Computed values

Q: What does r2SCAN give for wurtzite AlP (biaxial ε∥ = -0.8%, (0001) plane)?
A: The lattice strain perpendicular to the (0001) planes is 0.379 %.

Task: estimate the r²SCAN+D3(BJ) result for TiMo2Se6 in P3m1 (biaxial ε∥ = -0.5%, (0001) plane).
Answer: lattice strain perpendicular to the (0001) planes 0.271 %

Task: estimate the r²SCAN+D3(BJ) result for 1T-SnS2 (biaxial ε∥ = -3%, (0001) plane).
Answer: lattice strain perpendicular to the (0001) planes 2.100 %

Task: estimate the r²SCAN+D3(BJ) result for InGa3Te3Se in P3m1 (+1.5% biaxial strain in the (0001) plane).
Answer: lattice strain perpendicular to the (0001) planes -0.866 %

Task: estimate the r2SCAN result for In5AlAs2Sb4 in P3m1 (biaxial ε∥ = +1%, (0001) plane).
Answer: lattice strain perpendicular to the (0001) planes -0.564 %

Task: estimate the r²SCAN+rVV10 result for 3R graphite (C) (biaxial ε∥ = -1.6%, (0001) plane).
Answer: lattice strain perpendicular to the (0001) planes -0.421 %

Task: estimate the HSE06 result for GaAl5SbAs5 in P3m1 (biaxial ε∥ = -4.5%, (0001) plane).
Answer: lattice strain perpendicular to the (0001) planes 2.111 %

Task: estimate the r2SCAN result for NaCaLuH6 in P-6 (biaxial ε∥ = -1%, (0001) plane).
Answer: lattice strain perpendicular to the (0001) planes 0.329 %

Q: What does r2SCAN give for ordered Mg0.5Cd0.5S in R3m (biaxial ε∥ = -0.75%, (0001) plane)?
A: The lattice strain perpendicular to the (0001) planes is 0.633 %.

Task: estimate the r2SCAN result for PtIr2Cu3 in P-6m2 (biaxial ε∥ = +1.5%, (0001) plane).
Answer: lattice strain perpendicular to the (0001) planes -1.253 %